Simulation summary

We ran r2SCAN on Ta2CrOs (space group Fm-3m, #225) and found that its magnetic moment is 0.00 μB/atom.
We ran r2SCAN on Re2B3 (space group P6_3/mmc, #194) and found that its magnetic moment is 0.00 μB/atom.
When Eu2SeS (space group R-3m) is calculated with PBE, the magnetic moment is 3.49 μB/atom.
We ran PBE on ZrNbW (space group Imma, #74) and found that its magnetic moment is 0.00 μB/atom.
We ran rev-vdW-DF2 on RbTaCl6 (space group C2/c, #15) and found that its magnetic moment is 0.00 μB/atom.
We ran PBE on Ta3Nb3Sn2 (space group R32) and found that its magnetic moment is 0.00 μB/atom.
We ran r2SCAN on Hg5Ge2Se8 (space group P-4, #81) and found that its magnetic moment is 0.00 μB/atom.
When YRh2H6 (space group C2/m, #12) is calculated with r2SCAN, the magnetic moment is 0.00 μB/atom.
We ran r2SCAN on Sr4NiCo2O9 (space group Imm2) and found that its magnetic moment is 0.00 μB/atom.
When NiCoMn2Se4 (space group P1, #1) is calculated with r2SCAN (remark: the magnetic order is undecided), the magnetic moment is 0.62 μB/atom.
When Ni7O8 (space group C2/m) is calculated with r²SCAN+U (remark: the magnetic order is undecided), the magnetic moment is 0.13 μB/atom.
We ran r2SCAN on NbPtBe (space group P-62m, #189) and found that its magnetic moment is 0.00 μB/atom.
When YMnGa (space group P4/nmm, #129) is calculated with PBE, the magnetic moment is 0.00 μB/atom.
When CsLiF2 (space group C2/c) is calculated with r²SCAN+rVV10, the magnetic moment is 0.00 μB/atom.
When Ca2YNbO6 (space group R-3) is calculated with r²SCANh, the magnetic moment is 0.00 μB/atom.
We ran PBE on U2BN (space group R-3m) and found that its magnetic moment is 0.00 μB/atom.
We ran r²SCANh on CaPdH2 (space group P4/mmm, #123) and found that its magnetic moment is 0.00 μB/atom.
When SrAlTaO5 (space group C2/c, #15) is calculated with HSE06, the magnetic moment is 0.00 μB/atom.
When Sm2Ru2O7 (space group Fd-3m) is calculated with r2SCAN (remark: 4f moments left out; the magnetic order is undecided), the magnetic moment is 0.00 μB/atom.
We ran HSE06 on ZrSiO4 (space group I4_1/amd, #141) and found that its magnetic moment is 0.00 μB/atom.
When TaMnGe (space group P-62m) is calculated with r2SCAN (remark: the magnetic order is undecided), the magnetic moment is 0.00 μB/atom.
We ran r²SCAN+rVV10 on Ge2Te3 (space group P1) and found that its magnetic moment is 0.00 μB/atom.
When K2NiF5 (space group P4/mmm, #123) is calculated with HSE06, the magnetic moment is 0.00 μB/atom.
We ran r2SCAN on AuReO4 (space group I4_1/a, #88) and found that its magnetic moment is 0.00 μB/atom.